Computed values

With optB88-vdW//r2SCAN+rVV10, we obtain for the reaction Mo(CO)6 → Mo(CO)5* + CO on amorphous SiO2 with 4.1 Si-CH3 per nm² (1.45 nm² cell) (remark: not checked against measurements; may include the release of crowding strain; one patch of a glass that a learned potential made; the slab may have a lower form) an energy of the adsorbed products relative to the separated reactants of 0.29 eV, a reaction energy including product desorption, relative to the separated reactants of 0.57 eV and a ΔE_des (gaseous product) of 0.28 eV.